Simulation summary

When CuPt-ordered InGaP2 in R3m is calculated with r²SCAN, the Voigt–Reuss–Hill shear modulus is 42.74 GPa, the polycrystalline Young's modulus (Hill) is 107.8 GPa, the second-order elastic constant C11 is 137.0 GPa, the second-order elastic constant C12 is 45.62 GPa, the second-order elastic constant C13 is 39.55 GPa and the second-order elastic constant C33 is 156.2 GPa. When In2AlP2Sb in Imm2 is calculated with PET-OMat-S (machine-learned potential), the Voigt–Reuss–Hill shear modulus is 28.51 GPa, the polycrystalline Young's modulus (Hill) is 72.82 GPa, the Hill-averaged Poisson ratio is 0.277, the calculated Vickers hardness (empirical relation) is 4.305 GPa, the longitudinal acoustic velocity (polycrystalline average) is 4.565 km/s and the isotropic aggregate VS is 2.535 km/s. We ran PET-MAD-S 1.6 (machine-learned potential) on KLuF4 in R-3m and found that its Voigt–Reuss–Hill shear modulus is 30.75 GPa, its polycrystalline Young's modulus (Hill) is 78.68 GPa, its second-order elastic constant C11 is 111.4 GPa, its second-order elastic constant C12 is 53.52 GPa, its second-order elastic constant C13 is 32.54 GPa and its second-order elastic constant C33 is 85.74 GPa. We ran SevenNet-0 (machine-learned potential) on Zn2HfSnO6 in R3 and found that its Voigt–Reuss–Hill shear modulus is 68.65 GPa, its polycrystalline Young's modulus (Hill) is 181.8 GPa, its second-order elastic constant C11 is 285.9 GPa, its second-order elastic constant C12 is 144.5 GPa, its second-order elastic constant C13 is 119.0 GPa and its second-order elastic constant C33 is 232.1 GPa. We ran GGA-PBEsol on SnGe2SeTe2 in Cm and found that its Voigt–Reuss–Hill shear modulus is 27.18 GPa, its polycrystalline Young's modulus (Hill) is 67.05 GPa, its Hill-averaged Poisson ratio is 0.234, its longitudinal acoustic velocity (polycrystalline average) is 3.521 km/s, its isotropic aggregate VS is 2.076 km/s and its θD from the mean sound velocity is 230.4 K. We ran PET-MAD-S 1.6 (machine-learned potential) on zinc-blende CdTe in F-43m and found that its Voigt–Reuss–Hill shear modulus is 8.48 GPa, its polycrystalline Young's modulus (Hill) is 23.62 GPa, its second-order elastic constant C11 is 42.23 GPa, its second-order elastic constant C12 is 33.87 GPa, its second-order elastic constant C44 is 13.56 GPa and its Hill-averaged Poisson ratio is 0.393. Experiment gives CdTe (F-43m) a shear modulus of 14.2 GPa, a Young's modulus of 38.4 GPa, a C11 of 56.2 GPa (zinc blende, 77 K), a C12 of 38.3 GPa (cubic, single crystal, 77 K, ultrasonic or resonance frequency), a C44 of 19.94 GPa (zincblende, 298 K) and a Poisson's ratio of 0.41 (zincblende). We ran GGA-PBE on Ca2F3Cl in R3m and found that its Voigt–Reuss–Hill shear modulus is 21.35 GPa, its polycrystalline Young's modulus (Hill) is 55.19 GPa, its second-order elastic constant C11 is 90.41 GPa, its second-order elastic constant C12 is 32.84 GPa and its second-order elastic constant C13 is 27.89 GPa. When KRbSn2O3 in R-3m is calculated with MACE-MPA-0 (machine-learned potential), the Voigt–Reuss–Hill shear modulus is 16.06 GPa, the polycrystalline Young's modulus (Hill) is 38.38 GPa, the second-order elastic constant C11 is 66.51 GPa, the second-order elastic constant C12 is 17.68 GPa, the second-order elastic constant C13 is 3.89 GPa and the second-order elastic constant C33 is 27.52 GPa. We ran PET-OMat-S (machine-learned potential) on Pd2InSb in Pmn2_1 and found that its Voigt–Reuss–Hill shear modulus is 24.11 GPa, its polycrystalline Young's modulus (Hill) is 66.45 GPa, its Hill-averaged Poisson ratio is 0.378, its longitudinal acoustic velocity (polycrystalline average) is 3.632 km/s, its isotropic aggregate VS is 1.608 km/s and its θD from the mean sound velocity is 199.0 K. We ran PET-MAD-S 1.6 (machine-learned potential) on Ti6CN5 in P2/m and found that its Voigt–Reuss–Hill shear modulus is 159.4 GPa and its polycrystalline Young's modulus (Hill) is 394.2 GPa. We ran GGA-PBEsol on Ga4SbP3 in P-43m and found that its Voigt–Reuss–Hill shear modulus is 45.20 GPa, its polycrystalline Young's modulus (Hill) is 112.5 GPa, its GaSb–GaP mixing energy (F-43m endmembers as reference) is 60.42 meV/atom, its Hill-averaged Poisson ratio is 0.245, its calculated Vickers hardness (empirical relation) is 6.825 GPa and its longitudinal acoustic velocity (polycrystalline average) is 5.362 km/s. When Si2Se3S in Cm is calculated with PET-OMAD-S+D3(BJ) (machine-learned potential), the Voigt–Reuss–Hill shear modulus is 9.83 GPa, the polycrystalline Young's modulus (Hill) is 25.23 GPa, the maximum zone-centre vibrational frequency of the computational cell is 548.1 cm^-1, the SiSe2–SiS2 mixing energy (Ibam endmembers as reference) is 5.245 meV/atom and the Hill-averaged Poisson ratio is 0.282. We ran MACE-MPA-0+D3(BJ) (machine-learned potential) on ordered Ba0.5Sr0.5Zr0.5Ti0.5O3 in F-43m and found that its Voigt–Reuss–Hill shear modulus is 94.12 GPa, its polycrystalline Young's modulus (Hill) is 237.1 GPa, its maximum zone-centre vibrational frequency of the computational cell is 796.1 cm^-1, its Hill-averaged Poisson ratio is 0.260, its longitudinal acoustic velocity (polycrystalline average) is 7.183 km/s and its isotropic aggregate VS is 4.092 km/s. We ran PET-OMat-S (machine-learned potential) on CdHgZnS3 in P3m1 and found that its Voigt–Reuss–Hill shear modulus is 20.65 GPa, its polycrystalline Young's modulus (Hill) is 55.06 GPa, its second-order elastic constant C11 is 80.14 GPa, its second-order elastic constant C12 is 42.24 GPa, its second-order elastic constant C13 is 37.17 GPa and its second-order elastic constant C33 is 104.0 GPa. When ordered In0.2Ga0.8As0.8Sb0.2 in R3m is calculated with PET-OMat-S+D3(BJ) (machine-learned potential), the Voigt–Reuss–Hill shear modulus is 31.41 GPa, the polycrystalline Young's modulus (Hill) is 79.99 GPa, the second-order elastic constant C11 is 104.5 GPa, the second-order elastic constant C12 is 38.06 GPa, the second-order elastic constant C13 is 30.83 GPa and the second-order elastic constant C33 is 121.0 GPa. When MgZn4S4Se in R3m is calculated with PET-MAD-S 1.6 (machine-learned potential), the Voigt–Reuss–Hill shear modulus is 29.98 GPa, the polycrystalline Young's modulus (Hill) is 78.43 GPa, the second-order elastic constant C11 is 116.2 GPa, the second-order elastic constant C12 is 47.43 GPa, the second-order elastic constant C13 is 39.94 GPa and the second-order elastic constant C33 is 126.6 GPa. When ordered Si0.375Ge0.625 in P-43m is calculated with GFN1-xTB (tight binding), the Voigt–Reuss–Hill shear modulus is 37.60 GPa, the polycrystalline Young's modulus (Hill) is 96.46 GPa, the second-order elastic constant C11 is 111.2 GPa, the second-order elastic constant C12 is 55.30 GPa, the second-order elastic constant C44 is 45.85 GPa and the Hill-averaged Poisson ratio is 0.283. When Ga2AlPAs2 in Pm is calculated with GFN1-xTB (tight binding), the Voigt–Reuss–Hill shear modulus is 31.47 GPa and the polycrystalline Young's modulus (Hill) is 79.81 GPa. When ordered Zn0.5Cd0.5SnO3 in R3 is calculated with GGA-PBE, the Voigt–Reuss–Hill shear modulus is 37.52 GPa, the polycrystalline Young's modulus (Hill) is 102.6 GPa, the maximum zone-centre vibrational frequency of the computational cell is 579.6 cm^-1, the CdSnO3–ZnSnO3 mixing energy (R-3 endmembers as reference) is 9.282 meV/atom, the Hill-averaged Poisson ratio is 0.367 and the longitudinal acoustic velocity (polycrystalline average) is 5.176 km/s. When Fe2CoPt2MnNi2 in C2/m is calculated with MACE-MPA-0 (machine-learned potential), the Voigt–Reuss–Hill shear modulus is 94.64 GPa, the polycrystalline Young's modulus (Hill) is 244.0 GPa, the maximum zone-centre vibrational frequency of the computational cell is 279.3 cm^-1 and the Fe2CoPt2Ni3–Fe2CoPt2Mn3 mixing energy (C2/m endmembers as reference) is -27.13 meV/atom. We ran GFN1-xTB (tight binding) on In2Ga4P3As3 in Cm and found that its Voigt–Reuss–Hill shear modulus is 31.01 GPa, its polycrystalline Young's modulus (Hill) is 80.55 GPa, its maximum zone-centre vibrational frequency of the computational cell is 342.4 cm^-1, its In2PAs–Ga2PAs mixing energy (Cm endmembers as reference) is -150.9 meV/atom, its Hill-averaged Poisson ratio is 0.299 and its calculated Vickers hardness (empirical relation) is 4.683 GPa. We ran GGA-PBE on ordered SnS1.25Se0.75 in R3m and found that its Voigt–Reuss–Hill shear modulus is 22.39 GPa, its polycrystalline Young's modulus (Hill) is 55.38 GPa, its second-order elastic constant C11 is 70.60 GPa, its second-order elastic constant C12 is 21.19 GPa, its second-order elastic constant C13 is 15.14 GPa and its second-order elastic constant C33 is 71.77 GPa. We ran PET-MAD-S 1.6 (machine-learned potential) on SnSi3GeC3 in Cm and found that its Voigt–Reuss–Hill shear modulus is 95.97 GPa, its polycrystalline Young's modulus (Hill) is 234.5 GPa, its maximum zone-centre vibrational frequency of the computational cell is 776.4 cm^-1, its Hill-averaged Poisson ratio is 0.222, its calculated Vickers hardness (empirical relation) is 14.49 GPa and its longitudinal acoustic velocity (polycrystalline average) is 7.647 km/s. We ran EAM (force field) on FeCoPt2 in Pmmm and found that its Voigt–Reuss–Hill shear modulus is 61.55 GPa, its polycrystalline Young's modulus (Hill) is 169.2 GPa, its Hill-averaged Poisson ratio is 0.374, its longitudinal acoustic velocity (polycrystalline average) is 4.333 km/s, its isotropic aggregate VS is 1.942 km/s and its θD from the mean sound velocity is 278.5 K. When Sc4InAlGa2N8 in P2/m is calculated with PET-OMAD-S (machine-learned potential), the Voigt–Reuss–Hill shear modulus is 129.9 GPa, the polycrystalline Young's modulus (Hill) is 314.3 GPa and the maximum zone-centre vibrational frequency of the computational cell is 679.9 cm^-1. When CuGaW2O8 in P2 is calculated with MACE-MPA-0 (machine-learned potential), the Voigt–Reuss–Hill shear modulus is 47.38 GPa, the polycrystalline Young's modulus (Hill) is 128.1 GPa and the Hill-averaged Poisson ratio is 0.351. When InGaS3 in R32 is calculated with GGA-PBE, the Voigt–Reuss–Hill shear modulus is 23.90 GPa, the polycrystalline Young's modulus (Hill) is 64.94 GPa, the second-order elastic constant C11 is 122.5 GPa, the second-order elastic constant C12 is 71.51 GPa, the second-order elastic constant C13 is 45.63 GPa and the second-order elastic constant C33 is 120.4 GPa. When InGa2Al3P6 in Cm is calculated with GFN1-xTB (tight binding), the Voigt–Reuss–Hill shear modulus is 35.70 GPa, the polycrystalline Young's modulus (Hill) is 91.62 GPa, the maximum zone-centre vibrational frequency of the computational cell is 383.9 cm^-1, the GaAlP2–InAlP2 mixing energy (R3m endmembers as reference) is -38.84 meV/atom, the Hill-averaged Poisson ratio is 0.283 and the calculated Vickers hardness (empirical relation) is 5.390 GPa. We ran PET-OMat-S (machine-learned potential) on Ni2Cu3Au3 in P2/m and found that its Voigt–Reuss–Hill shear modulus is 43.44 GPa, its polycrystalline Young's modulus (Hill) is 119.1 GPa, its maximum zone-centre vibrational frequency of the computational cell is 239.8 cm^-1, its NiCu3–NiAu3 mixing energy (R-3m endmembers as reference) is -23.59 meV/atom, its Hill-averaged Poisson ratio is 0.370 and its longitudinal acoustic velocity (polycrystalline average) is 3.961 km/s. We ran PET-OMAD-S (machine-learned potential) on TaWMoP3 in Cm and found that its Voigt–Reuss–Hill shear modulus is 115.5 GPa, its polycrystalline Young's modulus (Hill) is 294.4 GPa and its Hill-averaged Poisson ratio is 0.275. We ran SevenNet-0 (machine-learned potential) on Li8SeS3O16 in P1 and found that its Voigt–Reuss–Hill shear modulus is 16.41 GPa, its polycrystalline Young's modulus (Hill) is 42.81 GPa, its maximum zone-centre vibrational frequency of the computational cell is 1122 cm^-1, its Li2SO4–Li2SeO4 mixing energy (P21/c endmembers as reference) is 2.252 meV/atom, its Hill-averaged Poisson ratio is 0.305 and its longitudinal acoustic velocity (polycrystalline average) is 5.062 km/s. When ordered In0.5Al0.5As0.25Sb0.75 in Amm2 is calculated with GGA-PBEsol (remark: doubtful), the Voigt–Reuss–Hill shear modulus is 23.56 GPa, the polycrystalline Young's modulus (Hill) is 60.66 GPa, the Hill-averaged Poisson ratio is 0.287, the calculated Vickers hardness (empirical relation) is 3.557 GPa, the longitudinal acoustic velocity (polycrystalline average) is 3.983 km/s and the isotropic aggregate VS is 2.176 km/s.